Within PBEsol+D3(BJ), the NaHClBr (010) surface (Cm) (4.4 Å thin film) is found to have a valence band maximum below the vacuum level of 7.0 eV.

Within PET-OMat-S (machine-learned potential), WRhPt (Imm2) is found to have a wavenumber of the lowest-lying optical phonon at the Brillouin zone centre (negative if imaginary) of 110.1 1/cm.

A neutral missing As atom (site 2 of 2) in Ca$_8$As$_5$S (I-4) (supercell size: 28 atoms, reference: pure elements) was studied in SOGGA (remark: doubtful: it includes the strain energy of another functional's geometry), where its defect formation enthalpy ΔH$_f$ equals 1.5 eV.

TaNb2Mo3 (Cmm2) was studied in PBEsol, where its formation energy from the elements equals -0.1 eV/atom.

A film with its surfaces parallel to the (10-10) planes of Nb$_2$YB$_6$ (thickness ≈ 14 Å, indexed as {11-20} in the underlying hexagonal cell, V substituted for the outermost Nb) was studied in HSE06, where its vacuum work function equals 5.6 eV.

Within BEEF-vdW, Zr incorporated on the Mg sublattice in beta-dimagnesium silicide (2.5% Zr doping) (remark: doubtful) is found to have a cell spin magnetic moment of 0.497 μ_B and a maximum atom-resolved spin moment of 0.131 μ_B.

the NbHf$_2$CN$_2$ (110) surface (I4mm) (11.2 Å thin film) was studied in PBEsol, where its vacuum work function equals 2.9 eV.

Ru$_8$SiGe$_3$ (Pm) was studied in BEEF-vdW, where its formation energy from the elements equals -0.2 eV/atom.

P incorporated on the Te sublattice (5-fold site) in SnBa$_2$Te$_3$ (P-1) (1 in every 18 substituted) was studied in r2SCAN, where its ⟨d$_{NN}$⟩ at the dopant site equals 2.473 Å.

Within PBEsol, the Al$_5$Ni$_3$Pt$_2$ (101) surface (P4/mmm) (8.7 Å thin film) is found to have a vacuum work function of 4.3 eV.

Within HSE06, a neutral missing Mg atom (site 3 of 3) in Zn$_4$CuMg$_5$ (P4/mmm) (supercell size: 40 atoms, reference: pure elements) (remark: doubtful: it includes the strain energy of another functional's geometry) is found to have a defect formation enthalpy ΔH$_f$ of 0.7 eV.

Within r2SCAN, Ni$_{12}$ZrHfSb$_2$ (I4/mmm) is found to have a cell volume per atom of 13 A^3/atom.

A neutral missing Ge atom (site 1 of 7) in SnGe (R3m) (calculated in a cell of 42 atoms) was studied in r2SCAN, where its electronic density of states near the Fermi level (within about 0.4 eV) equals 0.193 states/eV per atom.

the Pd$_6$SiSb$_2$ (10-10) surface (P-62m) (18.1 Å thin film) was studied in r2SCAN, where its γ$_{surf}$ equals 0.8 J m-2.

Within HISS, the (11-20) surface of TaW2MoP4 (P-6m2) (6.5 Å film) is found to have a computed bandgap energy of 0.0 eV.

A film with its surfaces parallel to the (111) planes of molybdenum(IV) oxide (t ≈ 8 Å, outermost O atoms replaced with S) was studied in r2SCAN (remark: doubtful: the cell isn't fully relaxed), where its maximum atom-resolved spin moment equals 1.817 μ_B.

BaPd2Au (R-3m) was studied in LDA, where its cell volume per atom equals 23 A^3/atom.

TaTi (Cmmm) was studied in r2SCAN+SOC (remark: doubtful: it includes the strain energy of another functional's geometry), where its formation energy from the elements equals 0.1 eV/atom.

Fe$_2$Mn$_3$Ge$_3$ (P6$_3$/mcm) was studied in rMS-RPBEl, where its electronic density of states near the Fermi level (within about 0.4 eV) equals 0.523 states/eV per atom, its DOS spin polarization near E$_F$ equals -37.38 % and its maximum atom-resolved spin moment equals 3.223 μ_B.

Ba substituting for Ca in CaCu3O4 (Cmmm) (1 in 4) was studied in PBEsol (remark: doubtful: the moment doesn't fit the electron count, so bands are partly filled on this k-mesh), where its electronic density of states near the Fermi level (within about 0.4 eV) equals 0.335 states/eV per atom, its DOS spin polarization near E$_F$ equals 4.07 %, its cell spin magnetic moment equals 1.689 μ_B and its maximum atom-resolved spin moment equals 0.244 μ_B.

Al$_6$Pt$_4$Ca (P-6m2) was studied in TM, where its electronic density of states near the Fermi level (within about 0.4 eV) equals 0.373 states/eV per atom.

the CuRuNb (110) surface (I4mm) (9.1 Å thin film) was studied in PBEsol+DMFT, where its maximum dynamically screened moment of a d shell in the paramagnetic state equals 0.189 μ_B, its max. instantaneous d moment equals 1.767 μ_B and its quasiparticle mass renormalization equals 1.134.

In3GaAlSb5 (Imm2) was studied in r2SCAN, where its unit-cell edge length a equals 4.520 Å, its unit-cell parameter b equals 4.521 Å and its length of lattice vector c equals 31.98 Å.

Within PBEsol, neutral interstitial Mg in Mg$_3$Si$_2$ (P4/mbm) (calculated in a cell of 40 atoms) is found to have an electronic density of states near the Fermi level (within about 0.4 eV) of 0.316 states/eV per atom.

A neutral P vacancy (site 4 of 4) in Ga3AlN2P2 (P1) (32-atom cell, from the pure elements) was studied in TM (remark: doubtful: it includes the strain energy of another functional's geometry), where its defect formation enthalpy ΔH$_f$ equals 2.3 eV.

In$_5$Te$_2$SeS$_2$ (C2/m) was studied in r2SCAN, where its unit-cell edge length a equals 7.213 Å, its unit-cell parameter b equals 4.164 Å and its length of lattice vector c equals 17.71 Å.

S substituting for As in zinc-blende InAs (F-43m) (1 in 16) was studied in PET-OMat-S+D3(BJ) (machine-learned potential), where its substitution energy equals -0.7 eV.

Mn$_2$Sr$_2$OSe$_2$F$_2$ (I4/mmm) was studied in r2SCAN, where its unit-cell edge length a equals 4.129 Å and its length of lattice vector c equals 18.98 Å.

Within TM, ZnMgCd$_4$S$_6$ (P1) is found to have a CBM effective mass of 0.17 m_e.

A neutral missing Te atom (site 1 of 6) in ZnHgCd$_4$Te$_6$ (Cm) (calculated in a cell of 36 atoms) was studied in HSEsol, where its computed widest DOS gap near the Fermi level E$_F$ equals 1.452 eV and its computed E$_{gap}$ (HOMO-LUMO) equals 1.452 eV.

Within PBEsol, the (110) surface of BaSrIn (F-43m) (8.6 Å film) is found to have a γ$_{surf}$ of 0.5 J m-2.

Within vdW-DF, the RhScLaSi$_2$ (100) surface (I-4m2) (6.2 Å thin film) is found to have a vacuum work function of 3.1 eV.